rhombohedral ordered Ga₀.₅Al₀.₅P [R3m, no. 160], temperature: 300
functional: Boltzmann equation in r²SCAN
average lattice thermal conductivity at 300 K (r2SCAN): 55.3 W m-1 K-1
r2SCAN BTE phonon thermal conductivity κph in the direction of poorest heat conduction at 300 K: 45.87 W m-1 K-1
ratio of κL in the most conductive direction to that in the least conductive at 300 K (Boltzmann transport, r²SCAN): 1.31
average frequency-normalised phonon linewidth at 300 K (Boltzmann transport, r2SCAN): 0.50 %
fractional contribution of intermode tunnelling to κph at T = 300 K from the phonon Boltzmann equation in r2SCAN: 0.00 %

PtSnO4 [P21212], temperature: 300
functional: Boltzmann equation in r²SCAN
average lattice thermal conductivity at 300 K (r2SCAN): 18.5 W m-1 K-1
r2SCAN BTE phonon thermal conductivity κph in the direction of poorest heat conduction at 300 K: 16.42 W m-1 K-1
ratio of κL in the most conductive direction to that in the least conductive at 300 K (Boltzmann transport, r²SCAN): 1.28
average frequency-normalised phonon linewidth at 300 K (Boltzmann transport, r2SCAN): 0.81 %
fractional contribution of intermode tunnelling to κph at T = 300 K from the phonon Boltzmann equation in r2SCAN: 1.71 %

orthorhombic Be₂CuBS₄ [Pmn2₁, no. 31], temperature: 300
functional: Boltzmann equation in r²SCAN
average lattice thermal conductivity at 300 K (r2SCAN): 17.8 W m-1 K-1
r2SCAN BTE phonon thermal conductivity κph in the direction of poorest heat conduction at 300 K: 16.08 W m-1 K-1
ratio of κL in the most conductive direction to that in the least conductive at 300 K (Boltzmann transport, r²SCAN): 1.22
average frequency-normalised phonon linewidth at 300 K (Boltzmann transport, r2SCAN): 0.84 %
fractional contribution of intermode tunnelling to κph at T = 300 K from the phonon Boltzmann equation in r2SCAN: 1.30 %

NiZrGe half-Heusler, temperature: 300
functional: Boltzmann equation in r²SCAN
average lattice thermal conductivity at 300 K (r2SCAN): 20.5 W m-1 K-1
r2SCAN BTE phonon thermal conductivity κph in the direction of poorest heat conduction at 300 K: 20.52 W m-1 K-1
ratio of κL in the most conductive direction to that in the least conductive at 300 K (Boltzmann transport, r²SCAN): 1.00
average frequency-normalised phonon linewidth at 300 K (Boltzmann transport, r2SCAN): 0.43 %
fractional contribution of intermode tunnelling to κph at T = 300 K from the phonon Boltzmann equation in r2SCAN: 0.37 %

cubic AlPtTa [F-43m, no. 216], temperature: 300
functional: Boltzmann equation in r²SCAN
average lattice thermal conductivity at 300 K (r2SCAN): 57.9 W m-1 K-1
r2SCAN BTE phonon thermal conductivity κph in the direction of poorest heat conduction at 300 K: 57.91 W m-1 K-1
ratio of κL in the most conductive direction to that in the least conductive at 300 K (Boltzmann transport, r²SCAN): 1.00
average frequency-normalised phonon linewidth at 300 K (Boltzmann transport, r2SCAN): 0.18 %
fractional contribution of intermode tunnelling to κph at T = 300 K from the phonon Boltzmann equation in r2SCAN: 0.16 %

hexagonal VS [P6₃/mmc, no. 194], temperature: 300
functional: Boltzmann equation in r²SCAN
remark: without scattering by spins
average lattice thermal conductivity at 300 K (r2SCAN): 23.0 W m-1 K-1
r2SCAN BTE phonon thermal conductivity κph in the direction of poorest heat conduction at 300 K: 21.10 W m-1 K-1
ratio of κL in the most conductive direction to that in the least conductive at 300 K (Boltzmann transport, r²SCAN): 1.26

rhombohedral NiK₂F₆ [R-3m, no. 166], temperature: 300
functional: Boltzmann equation in r²SCAN
average lattice thermal conductivity at 300 K (r2SCAN): 0.90 W m-1 K-1
r2SCAN BTE phonon thermal conductivity κph in the direction of poorest heat conduction at 300 K: 0.65 W m-1 K-1
ratio of κL in the most conductive direction to that in the least conductive at 300 K (Boltzmann transport, r²SCAN): 1.59
average frequency-normalised phonon linewidth at 300 K (Boltzmann transport, r2SCAN): 5.60 %
fractional contribution of intermode tunnelling to κph at T = 300 K from the phonon Boltzmann equation in r2SCAN: 27.00 %

tetragonal Be₂SiO₄ [I-42d, no. 122], temperature: 300
functional: Boltzmann equation in r²SCAN
average lattice thermal conductivity at 300 K (r2SCAN): 85.2 W m-1 K-1
r2SCAN BTE phonon thermal conductivity κph in the direction of poorest heat conduction at 300 K: 84.29 W m-1 K-1
ratio of κL in the most conductive direction to that in the least conductive at 300 K (Boltzmann transport, r²SCAN): 1.02
average frequency-normalised phonon linewidth at 300 K (Boltzmann transport, r2SCAN): 0.31 %
fractional contribution of intermode tunnelling to κph at T = 300 K from the phonon Boltzmann equation in r2SCAN: 0.73 %